DFT results

BaPt3 [C2/m], point defect Hf_{Ba} (20-fold site), sublattice concentration 1/9
functional: DFT-PBEsol
substitution energy E_sub: 1.06 eV

Ta3B2 [P4/mbm], (101) surface plane, 8.7 Å thick film
functional: DFT (r2SCAN)
electronic DOS in a window of about ±0.2 eV centered on the Fermi energy: 0.454 states/eV per atom

Ti2WTa2C5 [R3m]
functional: r2SCAN+SOC
electronic DOS in a window of about ±0.4 eV centered on the Fermi energy: 0.297 states/eV per atom

MgLaY, thin (100)-oriented layer, about 8 Å thick, with zinc in place of the outermost magnesium
functional: hybrid DFT (HSE06)
calculated E_g: 0.00 eV

alpha-Cu3V2O8 [P-1]
functional: DFT-PBEsol
remark: doubtful: the cells may be in different spin or electronic states, so their differences needn't come from the stated change
spin polarization near the Fermi level: -37.26 %

YNi2Zn4, thin (100)-oriented layer, ~10 Å thick, indexed on the ordered crystal's axes, outermost Zn replaced by Mg
functional: mBEEF
electronic DOS in a window of about ±0.2 eV centered on the Fermi energy: 0.653 states/eV per atom

Sr6SeTe5 [C2/m], (010) surface, 20.8 Å film
functional: HSE12s
calculated E_g (direct): 2.158 eV

barium dibromide [P31m]
functional: MS2
calculated largest spacing between adjacent energy levels near the Fermi level: 4.338 eV
calculated electronic gap between occupied and empty levels: 4.338 eV

CaPtGe [P21/c], (001) surface plane, 3.5 Å thick film
functional: HISS
WF: 3.63 eV

HfTa2MoC3 [R3m], point defect Ti_{Ta} (site 1 of 2), sublattice concentration 1/8
functional: DFT (r2SCAN)
substitution energy E_sub: -0.51 eV

L12 Ag3Au [Pm-3m]
functional: DFT-PBEsol
electronic DOS in a window of about ±0.4 eV centered on the Fermi energy: 0.266 states/eV per atom

BiMnSe3 [P21/m], (010) surface plane, 12.7 Å thick film
functional: DFT (r2SCAN)
calculated E_g: 0.00 eV

ordered LaIr2Ge0.5Si1.5 [P-4m2], point defect V_{La}^{0}, 30-atom cell, chemical potentials of the pure elements
functional: DFT-PBEsol
E_f: 4.68 eV

AuAg4In [C2/m], (100) surface plane, 13.0 Å thick film
functional: hybrid DFT (HSE06)
remark: doubtful: it includes the strain energy of another functional's geometry
specific surface energy: 0.83 J m⁻²

V9Ir [C2/m], (110) surface, 7.9 Å film
functional: DFT (LDA)
remark: doubtful: it includes the strain energy of another functional's geometry
specific surface energy: 3.42 J m⁻²

Zr2CuAs4 [P-4m2], neutral Kr interstitial, 28-atom cell
functional: HISS
electronic DOS in a window of about ±0.4 eV centered on the Fermi energy: 0.201 states/eV per atom